Compound	Symmetry	Case	Functional	Remark	Result
MnCoRhGe	F-43m	-	r2SCAN	-	ΔHf -0.42 eV atom⁻¹
TbPd2Ga	No. 62	-	r2SCAN	-	density of states at the Fermi energy 0.52 per eV per atom
Cs3PbBi2	No. 72	-	r²SCAN+rVV10	-	resistivity–mean free path product along the worst axis 480 ×10⁻¹⁶ Ω m²
La6Ge2SiTe3	No. 12	-	r²SCAN+rVV10	-	mean Bader charge on lanthanum atoms 1.58 e; mean Bader charge on germanium atoms -1.85 e; mean Bader charge on silicon atoms -1.87 e; mean Bader charge on tellurium atoms -1.30 e
CaGa4Se7	Pmn21	-	r²SCAN+rVV10 shifted to the HSE06 gap	-	refractive index na at 589 nm 2.72; RI at 589 nm (along b) 2.61; index of refraction for c-polarized light (589 nm) 2.63
Ir5In2Sn5	No. 107	-	r2SCAN	-	total DOS at the Fermi energy calculated with SOC 0.47 per eV per atom
Ag3MnBr2Cl6	C2/m	-	HSE06	-	computed minimum vertical gap between the valence and conduction bands 0.84 eV
PdSb2O6	P321	121Sb Mössbauer spectrum	r2SCAN	-	⟨δ⟩ relative to InSb 7.17 mm/s
Sr2NiRhSn4	Amm2	-	r2SCAN	metallic, and in good metals electrons carry most of the heat	B/G ratio 2.03; P-wave velocity VP 3.78 km/s; sound velocity vT (shear mode) 2.06 km/s; mean sound velocity vm 2.30 km/s; Debye characteristic temperature 237 K; minimum lattice thermal conductivity 0.53 W/m·K
NaAg4F5	I4/m	-	r2SCAN	-	electron band mass 0.60 m0
Sc4CSeS2	No. 10	-	r2SCAN	-	elastic tensor component C46 15.6 GPa
Ti2NbFe9	No. 166	-	r2SCAN	-	number of electrons in occupied 3d states per Ti atom 2.9; occupied Ti 3d band center relative to the Fermi level -2.04 eV; number of electrons in occupied 4d states per Nb atom 4.3; occupied Nb 4d band center relative to the Fermi level -2.60 eV; number of electrons in occupied 3d states per Fe atom 6.8; occupied Fe 3d band center relative to the Fermi level -2.67 eV
Hf5GaSb3	P63/mcm	-	r2SCAN	-	total DOS at the Fermi energy calculated with SOC 0.28 per eV per atom
Nb2CoB2	No. 127	-	r2SCAN	-	real permittivity ε′ at 633 nm 6.4; imaginary relative permittivity (2nk) at 633 nm 24
YPuO2Te	No. 107	-	r2SCAN	-	computed minimum vertical gap between the valence and conduction bands 0.36 eV; computed Eg (with SOC) 0.28 eV
Rb2Ca2BiP	No. 99	-	r²SCAN+rVV10	-	nearest-neighbour Ca–P distance 2.92 Å; nearest-neighbour Ca–Bi distance 3.17 Å; nearest-neighbour Rb–Bi distance 3.57 Å; nearest-neighbour Rb–P distance 3.64 Å
KV5Se8	No. 8	-	r2SCAN	-	elastic tensor component C44 35.7 GPa; elastic tensor component C55 29.1 GPa; elastic tensor component C66 31.1 GPa; elastic tensor component C15 1.3 GPa; elastic tensor component C25 4.6 GPa; elastic tensor component C35 7.7 GPa
1T-VSe2	No. 164	-	r²SCAN+rVV10	-	zz component of the V electric-field-gradient tensor in its principal axis system -4.04 ×10²¹ V/m²; electric field gradient asymmetry η at the vanadium nucleus 0.00; unsigned quadrupole coupling constant (QCC) of V 5.08 MHz; highest V NQR frequency 1.09 MHz; zz component of the Se electric-field-gradient tensor in its principal axis system -9.23 ×10²¹ V/m²; electric field gradient asymmetry η at the selenium nucleus 0.00
CoOs2F12	No. 2	-	r²SCAN+U+rVV10 shifted to the HSE06 gap	-	n at 589 nm along the indicatrix axis 46° from the crystallographic c axis 1.73; refractive index at 589 nm in a direction 43° from the b axis 1.75; refractive index at 589 nm in a direction 53° from the b axis 1.75
Co4RhS8	C2/m	-	r2SCAN	-	Drude plasma frequency 1.89 eV; vF,rms 1.82 ×10⁵ m/s; ρ0λ product 28.2 ×10⁻¹⁶ Ω m²; minimum plasma frequency 1.40 eV; largest intraband plasma frequency 2.13 eV; ρ × λ (best axis) 24.4 ×10⁻¹⁶ Ω m²
CrFeAl	No. 107	-	r2SCAN	-	interband contribution to ε2 at 3 eV 16; interband contribution to ε2 at 5 eV 9.3
Ca5Au4Zn	P4/mmm	-	r2SCAN	-	interband contribution to ε2 at 0.5 eV 20; interband contribution to ε2 at 0.75 eV 8.9; interband contribution to ε2 at 1 eV 5.0; interband contribution to ε2 at 1.25 eV 3.9; interband contribution to ε2 at 1.5 eV 3.3; interband contribution to ε2 at 2 eV 3.1
WCr5	No. 65	-	r2SCAN	metallic, and in good metals electrons carry most of the heat	B/G ratio 1.14; P-wave velocity VP 5.77 km/s; sound velocity vT (shear mode) 3.67 km/s; mean sound velocity vm 4.03 km/s; Debye characteristic temperature 507 K; minimum lattice thermal conductivity 1.3 W/m·K
Ag2MgAlSe4	I-4	-	r²SCAN+rVV10	-	unscreened Drude plasma energy 1.65 eV; minimum principal-axis bare plasma energy ħω_p,min 1.58 eV; lowest plasmon energy 15.07 eV; solar energy absorption of an opaque layer 80 %; VLT (10 nm film) 88 %; spectral width of the indefinite-permittivity range 0.00 eV